DFT results

[rev-vdW-DF2] Ru(0001) with adsorbed CH₃CO: nearest surface Ru distance from adsorbate C = 2.01 Å, nearest surface Ru distance from adsorbate O = 2.12 Å, maximum C-H bond length within the adsorbate = 1.10 Å, d_C–C of the adsorbed species = 1.50 Å, d(C–O) in the adsorbate = 1.27 Å